rev-vdW-DF2 predicts that Ru(PF3)2* ⟶ Ru(PF3)* + PF3* on Ru/Si-terminated RuSi(110) with the CsCl structure and an Si areal density of 14.4 per nm² (0.97 nm² cell) (remark: the barrier may be too high, as the path starts above the reactants' lowest state; the surface itself rearranges) has a Ru-P bond length in the transition state (breaking bond) of 3.30 Å, a ν‡ (magnitude of the imaginary frequency, fixed slab) of 58 1/cm, a net Bader charge of the adsorbate at the transition state of -1.04 e and a ZPE correction to the forward barrier of -0.05 eV.